Computed values

According to DFT-r2SCAN, Mg<sub>4</sub>TiPd<sub>5</sub> in No. 65 has a bulk modulus of 111 GPa. At the r2SCAN+rVV10 level, the (100) MgSc<sub>2</sub>O<sub>4</sub> surface in No. 227 (atoms: as cut) shows a semilocal ionisation energy of 4.82 eV and a semilocal electron affinity of 0.38 eV.